Computed values

## monoclinic Cd2 S8 Se1 Te1 Zn8 (Pm), uniaxial ε_[100] = +1.5%, ε_⊥ = 0
DFT (PBEsol) results
electron effective mass: 0.13 m_e

## orthorhombic In2 O5 Si1 (Pnma)
DFT-LDA results
electron effective mass: 0.30 m_e

## Pb2HfTiO6 (P4/mmm)
DFT (PBEsol) results
remark: doubtful
electron effective mass: 0.72 m_e

## rhombohedral In1 N5 Sc3 Y1 (R3m)
DFT (PBEsol) results
electron effective mass: 0.36 m_e